First-principles data

PBEsol predicts that a (0001)-oriented slab of Hg$_3$Eu (about 8 Å thick, with Y for the outermost Eu) has a net moment of 0.62 μB per atom.
PBEsol predicts that a Zn substitutional on Cu in CuAuY$_2$Si$_2$ (space group P$\bar{6}$m2) (1 in 4) has a substitution energy of 0.08 eV.
r²SCAN+SOC predicts that an As substitutional on Ge in Ir$_2$Mg$_4$GeSi (space group P$\bar{6}$m2) (1 in 4) has a density of states within about 0.4 eV of the Fermi level of 0.239 states/eV per atom.
HSE06 predicts that a neutral Ta vacancy in Ti2TaW2N5 (space group P3m1) (40-atom cell) has a density of states within about 0.4 eV of the Fermi level of 0.292 states/eV per atom.
LDA predicts that a N substitutional on Te in rocksalt gallium(II) telluride (space group Fm$\bar{3}$m) (1 in 16) has a density of states within about 0.4 eV of the Fermi level of 0.387 states/eV per atom.
HSE06 gives Te substituting for As in Sc4PAsSb2 (space group P2/m) (1 in 4) (remark: doubtful: it includes the strain energy of another functional's geometry) a substitution energy of 0.38 eV.
r2SCAN predicts that Ca$_2$AsH (space group P4/nmm) has a volume of 19.9 Å³ per atom.
HSE06 gives a neutral K-on-Rb antisite in MgKRbH$_4$ (space group I4mm) (63-atom cell, from the pure elements) (remark: doubtful: it includes the strain energy of another functional's geometry) a defect formation energy of -0.12 eV.
r2SCAN gives NiSrBaH$_4$ (space group Cmcm) (remark: doubtful) a hole mass (harmonic mean over directions) of 1.021 m_e.
MEAM (force field) gives NiFe$_5$Mn (space group R3m) an elastic constant C44 of 37.02 GPa and a Poisson's ratio (Hill average) of 0.370.
r²SCAN+rVV10 predicts that a neutral Zr-on-Pt antisite in ZrCoPt2 (space group I4/mmm) (36-atom cell) has a density of states within about 0.4 eV of the Fermi level of 0.495 states/eV per atom, a spin polarisation near the Fermi level of -23.27 %, a net spin moment of the cell of 13.18 μB and a largest spin moment on one atom of 1.883 μB.
SevenNet-0 (machine-learned potential) predicts that Mo$_4$V (space group R$\bar{3}$m) has a shear modulus (Hill average) of 16.59 GPa, a Young's modulus (Hill average) of 48.69 GPa, an elastic constant C11 of 283.4 GPa, an elastic constant C12 of 240.3 GPa, an elastic constant C13 of 229.8 GPa and an elastic constant C33 of 276.6 GPa.
r2SCAN predicts that the (10$\bar{1}$0) LiK$_5$Sb$_2$ surface (space group R$\bar{3}$m) (8.6 Å film) has a surface energy of 0.37 J/m².
PET-OMat-S (machine-learned potential) predicts that IrTi$_2$ (space group I4/mmm) has an elastic constant C44 of 119.6 GPa, a Poisson's ratio (Hill average) of 0.282, a longitudinal speed of sound in a polycrystal of 5.311 km/s, a transverse speed of sound in a polycrystal of 2.928 km/s and an elastic Debye temperature of 389.9 K.
r2SCAN predicts that an Y substitutional on Bi in Bi$_2$Si$_3$O$_9$ (space group P6$_3$/m) (1 in 4) has a substitution energy of -6.06 eV.
PBEsol gives a neutral missing Ca atom (site 1 of 2) in Au$_2$Ca$_2$AsSb (space group P3m1) (24-atom cell) a mean outward shift of the defect site's first shell of neighbours of -0.051 Å and a largest shift of a host atom of 0.401 Å.
HSE06 predicts that the (100) surface of Ti5PtZn2 (space group I4/mmm) (3.8 Å film) has a work function of 3.86 eV.
r²SCAN+D3(BJ)-ATM gives Sb substituting for P (site 2 of 2) in Na2CaP2O7 (space group P-1) (1 in 8) a theoretical widest gap near the Fermi level of 4.335 eV and a theoretical gap between filled and empty levels of 4.335 eV.
PBEsol gives In$_4$Au$_2$Cu$_2$AgPd$_3$ (space group P3m1) a theoretical band gap of 0.00 eV.
r2SCAN predicts that a Rh substitutional on Co in PdPtCoV (space group I$\bar{4}$m2) (1 in 8) (remark: doubtful) has a density of states within about 0.4 eV of the Fermi level of 0.702 states/eV per atom, a spin polarisation near the Fermi level of -54.04 %, a net spin moment of the cell of 1.734 μB and a largest spin moment on one atom of 1.929 μB.
HSE06@PBE predicts that zirconium trisulfide (space group P2$_1$/m) has a theoretical smallest direct gap of 2.192 eV. Experimentally, it has a smallest direct gap of 2.57 eV (ZrSe3 type, single crystal, E perpendicular to b, optical absorption).
PBEsol+DMFT predicts that a Li substitutional on Mn in MnCsAs (space group P4/nmm) (1 in 8) has a largest lasting moment of a d shell in the paramagnet of 3.513 μB and a largest instantaneous moment of a d shell of 3.680 μB.
PBEsol gives an As substitutional on S in Mg$_4$STe$_3$ (space group Pmm2) (1 in 4) a substitution energy of 2.92 eV.
r²SCAN+rVV10 predicts that Pd$_6$NbSc (space group P4/mmm) has a density of states within about 0.4 eV of the Fermi level of 0.414 states/eV per atom.